Computed values

formula	case	theory	remark	impurity segregation energy from substitutional solution in bulk ruthenium, energetically most favourable site (negative if bound) [eV]
Y at the [1-210](10-12) STGB in hcp Ru (tilt axis [1-210], boundary plane (10-12))	1 solute atom per 0.69 nm²	r²SCAN	this method missed its lab check	-1.51